Calculated properties

r²SCAN+rVV10+SOC run on Bi on Mo's site in free-standing monolayer 2H-MoS2 (remark: such values missed their lab check) finished: (+/0) defect level above the top of the valence band = 0.02 eV, (+/0) defect level below the bottom of the conduction band = 1.71 eV, position of the +1/0 defect transition level relative to E_vac = -6.10 eV, (0/−) defect level above the top of the valence band = 0.90 eV, (0/−) defect level below the bottom of the conduction band = 0.83 eV, position of the 0/-1 defect transition level relative to E_vac = -5.23 eV
HISS run on 4H-SiC (space group P63mc, No. 186), Ir_i, total spin moment of 1 μB in the +2 charge state and 0 μB in the +1 charge state, with a metastable structure in the +1 charge state (remark: one charge is never the lowest (negative U); this method missed its lab check) finished: (2+/+) defect level above the top of the valence band = 1.95 eV, (2+/+) defect level below the bottom of the conduction band = 1.73 eV
HSE06 hybrid DFT run on InAl7N8 (space group Cm), Ir on Al's site, an ordered alloy, on the 4b site with 4 N neighbours at a mean 1.90 Å (remark: spin-orbit coupling matters here, and is left out; less sure for a partly filled d or f shell; the host's gap may be too narrow) finished: (−/2−) defect level above the top of the valence band = 3.84 eV, (−/2−) defect level below the bottom of the conduction band = 0.71 eV
r²SCAN with HSE06 band edges run on rock-salt MgO, Cu_Mg (remark: less sure for a partly filled d or f shell; the host's gap may be too narrow; this method missed its lab check) finished: (+/0) defect level above the top of the valence band = 1.92 eV, (+/0) defect level below the bottom of the conduction band = 4.62 eV, (0/−) defect level above the top of the valence band = 3.86 eV, (0/−) defect level below the bottom of the conduction band = 2.68 eV
PBEsol on r²SCAN geometries run on single Na atom inserted into an organosilicate glass network (SiCOH) with a 2:3 ratio of methyl groups to Si atoms, lowest-energy site per supercell, averaged over supercells (remark: not checked against measurements; the glass is a bond-switching model; charge or spin leaves the guest in some cells) finished: (+/0) defect level above the top of the valence band = 5.01 eV
DD-r²SCAN run on zircon-type HfSiO4, H_i, ground-state structure at each charge state q (remark: not checked against measurements) finished: (+/−) defect level above the top of the valence band = 5.57 eV, pressure coefficient of the (+1/-1) charge transition level with respect to the valence band edge = 3 meV/GPa, shift per unit pressure of the (+1/-1) trap depth measured from the conduction band edge, EC − ET = 21 meV/GPa
HISS run on diamond-cubic Ge (space group Fd-3m), Fe on Ge's site, net spin 2 μB at charge 0 and 3 μB at charge -1, in a metastable form at charge -1 (remark: the spin is unsure; may be a broken-symmetry spin state; this method missed its lab check) finished: (0/−) defect level above the top of the valence band = 0.20 eV, (0/−) defect level below the bottom of the conduction band = 0.87 eV; vs observed: Ge (Fd-3m): defect level above the valence band = 0.34 eV (for Fe, acceptor, A- state, resistivity), defect level below the conduction band = 0.27 eV (for Fe, acceptor)
HSE06 (relaxed in HSE06) run on interstitial oxygen in amorphous indium zinc oxide (In:Zn = 1:3), at a site where it rests at charge 0 as a peroxide ion, with O bonded to Zn at 2.00 Å, Zn at 2.08 Å, Zn at 2.22 Å, and O bonded to Zn at 2.04 Å, In at 2.13 Å, Zn at 2.13 Å (remark: a learned potential made the glass; not checked against measurements, and a related check on crystals missed; one site in one model) finished: (0/2−) defect level above the top of the valence band = 1.39 eV
r²SCAN+rVV10 with HSE06 band edges run on zinc-blende GaSb (space group F-43m), Zr on Ga's site (remark: an unsure finite-size correction; spin-orbit coupling matters here, and is left out; less sure for a partly filled d or f shell; this method missed its lab check) finished: (+/0) defect level above the top of the valence band = 0.39 eV, (+/0) defect level below the bottom of the conduction band = 0.49 eV, (0/−) defect level above the top of the valence band = 0.71 eV, (0/−) defect level below the bottom of the conduction band = 0.17 eV
dielectric-dependent range-separated hybrid r²SCAN run on Cd substitutional at the Sn site of freestanding single-layer 1T-SnS2 (remark: the defect holds the carrier little better than the perfect sheet does; the same atoms are lower as another defect; such values missed their lab check) finished: (2+/+) defect level above the top of the valence band = 0.25 eV, (2+/+) defect level below the bottom of the conduction band = 3.33 eV, position of the +2/+1 defect transition level relative to E_vac = -7.77 eV
r2SCAN meta-GGA run on wurtzite GaN, Va_Ga-H_i associate, net magnetization 1 μB (q = +1), 2 μB (q = 0) (remark: the spin is unsure; may be a broken-symmetry spin state; this method missed its lab check) finished: (+/0) defect level above the top of the valence band = 0.08 eV, (+/0) defect level below the bottom of the conduction band = 2.28 eV
DD-RSH-CAM run on Si2CN4 (space group Aea2), As on C's site (remark: a lower state may be missing; the carriers may be the host's own; a charge may not be stable; this method missed its lab check) finished: (+/0) defect level above the top of the valence band = 1.19 eV, (+/0) defect level below the bottom of the conduction band = 6.28 eV
HSE06 on r²SCAN geometries run on an extra Ru atom in amorphous Hf2Si2O5N2, mean over cells' lowest sites (remark: not checked against measurements; a learned potential made the glass) finished: (4+/3+) defect level above the top of the valence band = 0.47 eV, (3+/2+) defect level above the top of the valence band = 1.14 eV, (2+/+) defect level above the top of the valence band = 2.08 eV, (+/0) defect level above the top of the valence band = 2.46 eV, (0/−) defect level above the top of the valence band = 3.07 eV
HSE06 hybrid DFT run on InGaZnO4 (indium gallium zinc oxide) (space group P2/m, No. 10), P_O, ordered cations, at the O site with nearest neighbours 3 In + 1 Zn (d_avg = 2.12 Å), spin moment 1 μB in the +6 charge state and 0 μB in the +5 charge state (remark: it has rearranged away from the named sites; one charge is never the lowest (negative U); an unsure charge correction) finished: (6+/5+) defect level above the top of the valence band = 0.34 eV, (6+/5+) defect level below the bottom of the conduction band = 2.68 eV
dielectric-dependent range-separated hybrid r²SCAN run on Ti adatom at the Se surface of suspended single-layer Janus 2H-MoSSe (remark: such values missed their lab check) finished: (2+/+) defect level above the top of the valence band = 0.36 eV, (2+/+) defect level below the bottom of the conduction band = 2.23 eV, position of the +2/+1 defect transition level relative to E_vac = -5.97 eV
HSE06 hybrid DFT run on trigonal YOF, N_F (remark: the host's gap may be too narrow) finished: (−/2−) defect level above the top of the valence band = 3.21 eV, (−/2−) defect level below the bottom of the conduction band = 3.42 eV
r²SCAN+rVV10 run on CN on Se's site in free-standing monolayer 2H-MoSe2 (remark: such values missed their lab check) finished: (+/0) defect level above the top of the valence band = 0.71 eV, (+/0) defect level below the bottom of the conduction band = 0.86 eV, position of the +1/0 defect transition level relative to E_vac = -4.87 eV, (0/−) defect level above the top of the valence band = 1.46 eV, (0/−) defect level below the bottom of the conduction band = 0.11 eV, position of the 0/-1 defect transition level relative to E_vac = -4.12 eV
HSE06 hybrid DFT run on GaAl7N8 (gallium aluminum nitride) (space group Cm, No. 8), Hf_Al, ordered alloy, Wyckoff position 4b, coordinated by 4 N at an average distance of 1.89 Å (remark: spin-orbit coupling matters here, and is left out; less sure for a partly filled d or f shell; a charge may not be stable; a lower state may be missing; the host's gap may be too narrow; this method missed its lab check) finished: (0/2−) defect level above the top of the valence band = 5.22 eV, (0/2−) defect level below the bottom of the conduction band = 0.00 eV
DD-r²SCAN run on monoclinic HfO2, F_O-Ti_Hf associate, ground-state structure at each charge state q (remark: its two charges lie on unlike sites or axes; not checked against measurements) finished: (+/0) defect level above the top of the valence band = 3.63 eV, pressure coefficient of the (+1/0) charge transition level with respect to the valence band edge = 26 meV/GPa, shift per unit pressure of the (+1/0) trap depth measured from the conduction band edge, EC − ET = -18 meV/GPa
HSE06 hybrid DFT run on zinc-blende InAs (space group F-43m), interstitial Pt (remark: a lower state may be missing; spin-orbit coupling matters here, and is left out; less sure for a partly filled d or f shell; this method missed its lab check) finished: (+/0) defect level above the top of the valence band = 0.26 eV, (+/0) defect level below the bottom of the conduction band = 0.17 eV
r²SCAN+rVV10 run on monolayer puckered SnSe (free-standing) containing Se_Sn (remark: the same atoms are lower as another defect; an unsure charge correction; such values missed their lab check) finished: (0/2−) defect level above the top of the valence band = 0.41 eV, (0/2−) defect level below the bottom of the conduction band = 0.98 eV, position of the 0/-2 defect transition level relative to E_vac = -4.25 eV
r²SCAN+rVV10+SOC run on Ti_ad on free-standing puckered single-layer GeS (remark: the same atoms are lower as another defect; such values missed their lab check) finished: (2+/+) defect level above the top of the valence band = -0.27 eV, (2+/+) defect level below the bottom of the conduction band = 2.22 eV, position of the +2/+1 defect transition level relative to E_vac = -5.60 eV, (+/0) defect level above the top of the valence band = 0.68 eV, (+/0) defect level below the bottom of the conduction band = 1.28 eV, position of the +1/0 defect transition level relative to E_vac = -4.66 eV
r2SCAN meta-GGA run on wurtzite ZnO (space group P63mc, No. 186), Mn_Zn, net magnetization 3 μB (q = +2), 4 μB (q = +1) (remark: one charge would lose its carrier to a band; this method missed its lab check) finished: (2+/+) defect level above the top of the valence band = -0.16 eV, (2+/+) defect level below the bottom of the conduction band = 1.42 eV
DD-RSH-CAM run on rhombohedral Sb2Te3 (space group R-3m), B on Te's site, on the 6c site with 3 Sb neighbours at a mean 3.00 Å (remark: an unsure finite-size correction; spin-orbit coupling matters here, and is left out; may be too deep; a charge may not be stable; this method missed its lab check) finished: (−/2−) defect level above the top of the valence band = 0.05 eV, (−/2−) defect level below the bottom of the conduction band = 0.23 eV, (2−/3−) defect level above the top of the valence band = 0.23 eV, (2−/3−) defect level below the bottom of the conduction band = 0.05 eV